With PBEsol, we obtain for Si4Ge3C (P-43m) an isotropic aggregate VP of 6.851 km s⁻¹, a vt (polycrystal) of 4.006 km s⁻¹ and a Debye temperature from elastic constants of 504.0 K.